According to LAK with a full core hole on r²SCAN geometries, a hydroxyl's O at interstitial H (charge +1) in a-InGaZnO (In:Ga:Zn = 2:2:1) (remark: such values missed their lab check; a learned potential made the glass; some sites include a lasting rearrangement of the glass) has a shift of the centroid of the O K-edge absorption (relative to the same atom without the defect, mean over 16 sites) of 0.92 eV, a shift of the centroid of the O K-edge absorption (relative to the same atom without the defect, lowest of 16 sites) of 0.65 eV, a shift of the centroid of the O K-edge absorption (relative to the same atom without the defect, highest of 16 sites) of 1.37 eV, a scatter (1σ) of the shift of the centroid of the O K-edge absorption (over 16 sites) of 0.21 eV, a shift of the centroid of the O K-edge absorption (relative to the same atom without the defect, mean over the 3 sites where it's bonded to 1 Ga and 1 Zn) of 0.77 eV and a shift of the centroid of the O K-edge absorption (relative to the same atom without the defect, mean over the 3 sites where it's bonded to 1 In and 1 Ga) of 1.16 eV.
According to ωB97M-V/C-PCM//B3LYP-D4 with no outer waters and a literature proton hydration energy, the acid–base equilibrium [Ga(C$_{2}$H$_{8}$N$_{2}$)(H$_{2}$O)$_{4}$]³⁺ ⇌ H⁺ + [Ga(C$_{2}$H$_{8}$N$_{2}$)(OH)(H$_{2}$O)$_{3}$]²⁺ in aqueous medium (ligand, in any protonation state: ethylenediamine) (remark: the same calculation in ωB97M-V/SMD missed its lab check) has a pKa at 25 °C of -8.8.
According to r²SCAN + T-matrix and Boltzmann transport, C on Al's site in alpha-Al2O3 [R-3c] (neutral, 1 unpaired electron, C relaxed off the site, averaged over directions) (remark: this method missed its lab check; leaves out scattering by the defect's spin or reorientation) has a threshold defect concentration (lowering the lattice thermal conductivity at 300 K by 10%) of 5.4e+19 cm⁻³.
According to PBE0-D3(BJ)//ωB97X-D3(BJ), the gas-phase dissociative electron attachment e⁻ + ZnCl(Me-amd) → ZnCl + Me-amd⁻ (Me-amd: N,N'-dimethylacetamidinato) (remark: not checked against measurements) has a thermochemical threshold energy at 0 K of 1.99 eV.